wurtzite ZnO, (0001) film at -2% biaxial strain, single domain; r²SCAN+rVV10; electronic (clamped-ion) part of the piezoelectric coefficient e33 -0.73 C/m2; internal-relaxation part of the piezoelectric stress coefficient e33 1.83 C/m2; clamped-ion elastic constant C33 349 GPa
F_i in amorphous InGaZnO4, electron chemical potential at the CBM, ½F2 as the reservoir; HISS (remark: a learned potential made the glass; not checked against measurements); root-mean-square deviation of the formation energy from its site average, charge -1 0.28 eV